DFT-r2SCAN predicts that CePd2Sn2 (#11) has a PDOS(E_F) of cerium 5d orbitals per eV per atom of Ce of 0.74, a PDOS(E_F) of cerium 4f orbitals per eV per atom of Ce of 0.53, a PDOS(E_F) of palladium 4d orbitals per eV per atom of Pd of 0.24, a PDOS(E_F) of tin 5s orbitals per eV per atom of Sn of 0.052 and a PDOS(E_F) of tin 5p orbitals per eV per atom of Sn of 0.43.

r2SCAN+rVV10 gives C2H7NaO4S2 (#33) an E_f of -0.82 eV per atom.